Simulation summary

## orthorhombic Br4Na2Sn (space group Cmmm), point defect Vac_{Br}^× (5-fold site), 28-site supercell, all Δμ = 0 relative to the elemental phases
DFT (LDA) results
remark: doubtful: it includes the strain energy of another functional's geometry
energy of formation: 3.98 eV

## Cd2Sn2AsSb3 (space group C2), neutral He interstitial, 32-atom cell, from the pure elements
SG4 results
remark: doubtful: it includes the strain energy of another functional's geometry
energy of formation: 0.43 eV

## rhombohedral S2SeTe2Zn5 (space group R3m), point defect Vac_{Zn}^× (next to 3 S and 1 Se), 40-site supercell, all Δμ = 0 relative to the elemental phases
DFT (r2SCAN) results
energy of formation: 3.35 eV

## tetragonal Au2Ge2La (space group P4/nmm), point defect O_{i}^×, 40-site supercell, all Δμ = 0 relative to the elemental phases
DFT (r2SCAN) results
energy of formation: -2.29 eV

## Zn2PBr (space group P-4m2), neutral Br vacancy, 32-atom cell, from the pure elements
DFT (PBEsol) results
energy of formation: 3.65 eV

## Mg2Pb3S5 (space group C2/m), neutral S-on-Pb antisite (site 2 of 2), 40-atom cell, from the pure elements
DFT (r2SCAN) results
energy of formation: 2.41 eV

## Bi3AsS3 (space group P21/m), neutral Bi-on-S antisite (site 2 of 3), 28-atom cell, from the pure elements
DFT (LDA) results
energy of formation: 1.55 eV

## hexagonal BiCs4Rb2Sb (space group P-6m2), point defect Vac_{Sb}^×, 32-site supercell, all Δμ = 0 relative to the elemental phases
r2SCAN+SOC results
remark: doubtful: it includes the strain energy of another functional's geometry
energy of formation: 2.95 eV

## trigonal Al2AsIn2Sb3 (space group P3m1), point defect Sb_{In}^× (next to 4 Sb), 32-site supercell, all Δμ = 0 relative to the elemental phases
hybrid DFT (HSE06) results
remark: doubtful: it includes the strain energy of another functional's geometry
energy of formation: 1.73 eV

## N2H3I3 (space group P21/m), neutral I vacancy (site 2 of 3), 32-atom cell, from the pure elements
PBEsol+D3(BJ) results
remark: doubtful: it includes the strain energy of another functional's geometry
energy of formation: 1.68 eV

## tetragonal CuMg7O8 (space group P4/mmm), point defect Vac_{O}^× (site 1 of 4), 64-site supercell, all Δμ = 0 relative to the elemental phases
DFT (PBEsol) results
energy of formation: 5.63 eV

## monoclinic F4KMn (space group P21/c), point defect O_{i}^×, 24-site supercell, all Δμ = 0 relative to the elemental phases
r2SCAN+rVV10 results
remark: doubtful: it includes the strain energy of another functional's geometry
energy of formation: 2.45 eV

## monoclinic ISbTe (space group C2/m), point defect Sb_{I}^×, 36-site supercell, all Δμ = 0 relative to the elemental phases
r2SCAN+D3(BJ) results
energy of formation: 2.47 eV

## monoclinic Al6N4PSb (space group Cm), point defect Vac_{Al}^× (site 2 of 6), 24-site supercell, all Δμ = 0 relative to the elemental phases
hybrid DFT (HSE06) results
remark: doubtful: it includes the strain energy of another functional's geometry
energy of formation: 1.60 eV

## cubic AlAu2Hf3 (space group Fd-3m), point defect Vac_{Al}^×, 24-site supercell, all Δμ = 0 relative to the elemental phases
r2SCAN+SOC results
energy of formation: 2.38 eV

## GeP, point defect P_{Ge}^× in a sheet, 48-site supercell, μ_P at the P-rich limit
r2SCAN+D3(BJ)-ATM results
energy of formation: 1.26 eV